First-principles data

TM gives N-site H (H<sub>N</sub>) (site 6 of 6) in HfZr<sub>4</sub>NbN<sub>6</sub> (P3m1, no. 156) (1 in 18) a density of states within about 0.4 eV of the Fermi energy of 0.319 states/eV per atom. GGA-PBEsol predicts that Sn-site Cd (Cd<sub>Sn</sub>) in CaLaPt<sub>4</sub>Sn<sub>2</sub> (P-6m2, no. 187) (1 in 8) has a density of states within about 0.4 eV of the Fermi energy of 0.487 states/eV per atom. HSE predicts that a neutral native Sc interstitial (Sc<sub>i</sub>) in Sc<sub>10</sub>Ga<sub>3</sub>Bi<sub>3</sub> (P-62m, no. 189) (32-atom cell) has a density of states within about 0.4 eV of the Fermi energy of 0.632 states/eV per atom. GGA-PBEsol predicts that a neutral Ir-site vacancy (V<sub>Ir</sub>) (site 2 of 2) in Y<sub>2</sub>Ir<sub>4</sub>RhB<sub>4</sub> (Fmmm, no. 69) (33-atom cell) has a density of states within about 0.4 eV of the Fermi energy of 0.268 states/eV per atom. r²SCAN gives P substituting for Se (site 1 of 2) in Pd5Se4 (P21/c) (1 in 16) a density of states within about 0.4 eV of the Fermi energy of 0.434 states/eV per atom. GGA-PBEsol predicts that La-site Ba (Ba<sub>La</sub>) (next to 4 La and 12 Pt) in La<sub>3</sub>YPt<sub>8</sub> (Cm, no. 8) (1 in 9) (remark: doubtful: the average over energy may be far from the value at the Fermi level itself, and can even change the other way) has a density of states within about 0.4 eV of the Fermi energy of 0.494 states/eV per atom. rMS-RPBEl gives CrPtPdNi (F222, no. 22) (remark: doubtful) a density of states within about 0.4 eV of the Fermi energy of 0.930 states/eV per atom and a largest atomic spin magnetic moment of 2.829 Bohr magnetons. GGA-PBEsol gives Hf-site Nb (Nb<sub>Hf</sub>) (13-fold site) in Hf<sub>6</sub>CoZn<sub>2</sub> (P-62m, no. 189) (5.56% Nb) a density of states within about 0.4 eV of the Fermi energy of 1.078 states/eV per atom.